Simulation summary

According to HSE06, Pt on Si's site next to Se on Si's site in diamond cubic Si (Fd-3m) (charge 0, spin 1, about C3v symmetry, nucleus: Pt with 3 Si at 2.31 to 2.32 Å and 1 Se at 2.50 Å, part of the defect and with the most spin) (remark: transition-metal guests' couplings missed their lab check; the ground state is unsure; sensitive to the k-mesh; rough, as it's sensitive to the k-mesh; the orbital term is left out, and may be large) has a ¹⁹⁵Pt dipolar hyperfine constant A_dip (A_∥ = A_iso + 2A_dip) of -149 MHz.